Simulation summary

Formula, Space group, Case, Theory, Valence band maximum below the vacuum level [eV], experimental value
rock-salt lead telluride, -, "(1 1 0) slab, 9.2 Å slab", PBEsol, 4.73, PbTe (Fm-3m): ionisation energy 5 eV (photoemission threshold)
CaCd2As2, P-3m1, "(11-20) slab, 8.9 Å slab", HSE06@PBE, 4.56, -
wurtzite MgTe, P63mc, "(10-10) surface, 11.9 Å film", r2SCAN, 6.07, -
GeSi2, C2/m, "(0 0 1) slab, H-capped slab of thickness 11.5 Å", vdW-DF-cx, 4.56, -
nickel bromide, R-3m, "two-dimensional crystal, 1 ML", rVV10, 6.15, -
MgSiO3, R3c, "(11-20) surface, 9.8 Å film", PBE, 6.49, -
GeSiN2O, P21, "(001) surface, 4.8 Å film", WC, 6.47, -
tantalum pentoxide, Pmmn, "(0 1 0) slab, 13.1 Å slab", PBEsol, 5.67, -
GaAl2P2As, Imm2, "(0 1 0) slab, 5.9 Å slab", r²SCAN+D3(BJ), 5.65, -
zinc-blende Si0.5Ge0.5, F-43m, "(1 1 0) slab, H-capped slab of thickness 9.8 Å", PBE, 4.52, -
zinc-blende gallium arsenide, -, "(1 1 0) slab, 6.1 Å slab", HSE06@PBE, 5.37, "ionisation energy 5.4 eV (single crystal, (110) face, cleaved surface, photoelectric yield spectra)"
BeTe, F-43m, "(110) surface, 13.9 Å film", PBEsol, 5.22, -